Simulation summary

According to DFT (PBEsol), aluminum at the mercury position in magnesium mercury sulfide (MgHgS₂) [No. 160] (+1.5% biaxial strain in the (0001) plane (cubic {111}), 1 in 7 substituted) has a substitution energy of -1.47 eV.

At the PET-OMAD-S (machine-learned potential) level, indium at the germanium position (next to 3 Ge and 1 Si) in Ge₂Si₃ [No. 12] (1 out of 12) shows a substitution energy of 0.89 eV.

At the PET-OMAD-S (machine-learned potential) level, a substitutional tin impurity in rhombohedral Sb (+1.5% (0001) epitaxial strain, dopant fraction 1/32) shows a substitution energy of -0.03 eV.

According to MACE-MPA-0 (machine-learned potential), tantalum at the hafnium position (site 2 of 2) in hafnium zirconium carbide (Hf₃ZrC₄) [No. 166] (1 out of 12) has a substitution energy of 0.52 eV.

At the PET-OMat-S (machine-learned potential) level, tin at the lead position in silver lead oxide (Ag₅Pb₂O₆) [No. 162] (1 out of 4) shows a substitution energy of -1.96 eV.

According to DFT-LDA, bismuth at the silicon position in vanadium silicide (VSi₂) [No. 151] (1 out of 18) (remark: doubtful: it includes the strain energy of another functional's geometry) has a substitution energy of 3.51 eV.

At the DFT (PBE) level, phosphorus at the carbon position in Si₅C [No. 156] (1 out of 4) shows a substitution energy of -2.05 eV.

According to PBE+D3(BJ), Sb substituting for Se (site 2 of 3) in Hf2Se3Te [P3m1] (1 in 12) has a substitution energy of 2.37 eV.

At the DFT (PBEsol) level, fluorine at the oxygen position (next to 2 Ti) in barium zirconium titanium oxide (Ba₃ZrTi₂O₉) [No. 35] (1 out of 18) shows a substitution energy of -0.18 eV.

At the PET-OMat-S (machine-learned potential) level, In substituting for Si (site 5 of 5) in SiGe [P1] (1 in 15) shows a substitution energy of 0.77 eV.

At the DFT-LDA level, silver at the iridium position (site 2 of 2) in Pa-Ir compound PaIr₃ [No. 123] (+2.4% (001) epitaxial strain, dopant fraction 1/24) (remark: doubtful: it includes the strain energy of another functional's geometry) shows a substitution energy of 1.07 eV.

According to PET-MAD-S 1.6 (machine-learned potential), lanthanum at the tantalum position in tantalum tungsten sulfide (TaWS₄) [No. 187] (1 out of 4) (remark: doubtful: it includes the strain energy of another functional's geometry) has a substitution energy of 1.96 eV.

According to DFT (PBEsol), Ru substituting for Co in Co2HfSi2 [I4/mmm] (1 in 10) has a substitution energy of 0.36 eV.

At the r²SCAN+D3(BJ) level, aluminum at the tin position (site 1 of 2) in Sn₂GeSiO₈ [No. 44] (1 out of 8) shows a substitution energy of -1.86 eV.

At the DFT (PBE) level, aluminum at the tin position in half-Heusler HfNiSn (1 out of 8) shows a substitution energy of 0.67 eV.

At the DFT-LDA level, P substituting for S in wurtzite ZnS [P63mc] (1 in 18) (remark: doubtful: it includes the strain energy of another functional's geometry) shows a substitution energy of 2.64 eV.

According to MACE-MPA-0 (machine-learned potential), antimony at the tungsten position in WTaSe₃Te [No. 156] (1 out of 4) (remark: doubtful: it includes the strain energy of another functional's geometry) has a substitution energy of 2.73 eV.

According to PET-OMat-S (machine-learned potential), Mo substituting for V in V [Im-3m] (1 in 32) has a substitution energy of -0.28 eV.

According to DFT (PBEsol), oxygen at the phosphorus position in indium gallium phosphide (InGaP₂) [No. 166] (1 out of 14) (remark: doubtful: it includes the strain energy of another functional's geometry) has a substitution energy of -2.27 eV.

At the DFT (PBE) level, magnesium at the aluminum position in GaAlPSb [No. 160] (1 out of 7) (remark: doubtful) shows a substitution energy of -0.53 eV.

According to AM05, aluminum at the silicon position (7-fold site) in titanium nickel silicide (TiNiSi₄) [No. 166] (1 out of 16) (remark: doubtful: it includes the strain energy of another functional's geometry) has a substitution energy of 0.45 eV.

According to PBEsol+D3(BJ), chlorine at the sulfur position in Zn₂SSe [No. 186] (1 out of 8) (remark: doubtful: it includes the strain energy of another functional's geometry) has a substitution energy of 2.09 eV.

According to DFT-LDA, Pb substituting for Ga (site 3 of 5) in Ga5AlP4As2 [P3m1] (1 in 15) (remark: doubtful) has a substitution energy of 1.45 eV.

At the PET-OMat-S+D3(BJ) (machine-learned potential) level, Te substituting for I in SbSI [Pnma] (1 in 8) shows a substitution energy of 1.46 eV.

According to PBE+D3(BJ), phosphorus at the arsenic position (site 3 of 5) in indium gallium arsenide (In₄GaAs₅) [No. 160] (1 out of 20) (remark: doubtful: it includes the strain energy of another functional's geometry) has a substitution energy of 0.10 eV.

According to SevenNet-0 (machine-learned potential), phosphorus at the carbon position (site 3 of 4) in zirconium tantalum carbide (Zr₂Ta₅C₇) [No. 12] (1 out of 21) has a substitution energy of 0.46 eV.

According to PET-OMAD-S (machine-learned potential), boron at the silicon position (site 1 of 5) in SnSi₅C₆ [No. 156] (1 out of 15) has a substitution energy of 1.96 eV.

According to r2SCAN meta-GGA, indium at the germanium position (4-fold site) in Ge₃Si₃N₈ [No. 44] (1 out of 6) has a substitution energy of 2.86 eV.

At the WC level, Na substituting for Cd (next to 4 Br and 2 S) in CdSbS2Br [C2/m] (1 in 6) (remark: doubtful: it includes the strain energy of another functional's geometry) shows a substitution energy of -0.14 eV.

At the PET-MAD-S 1.6+D3(BJ) (machine-learned potential) level, lead at the tin position in barium titanium tin oxide (Ba₂TiSnO₆) [No. 225] (1 out of 4) shows a substitution energy of 2.91 eV.

At the rVV10 level, bromine at the tellurium position (site 2 of 4) in TaW₃Se₄Te₄ [No. 156] (1 out of 12) shows a substitution energy of 0.41 eV.

According to TPSS, lutetium at the hafnium position (next to 6 S) in Hf₂S₃Se [No. 156] (1 out of 8) (remark: doubtful: it includes the strain energy of another functional's geometry) has a substitution energy of 0.22 eV.